{"formula": "HfZrAg", "sg": "I4mm", "xc": "PBEsol+SOC", "DOS near EF (about ±0.2 eV) [states/eV per atom]": 0.524}